1. amorphous indium zinc oxide with an atomic In:Zn ratio of 2:1, Zn atom (bonded to 4 O at 1.93 to 2.04 Å), defect-free, quenched sample 8: r2SCAN (remark: such values missed their lab check; a learned potential made the glass) nuclear quadrupole coupling constant C_Q of ⁶⁷Zn 32.7 MHz, EFG asymmetry parameter η 0.57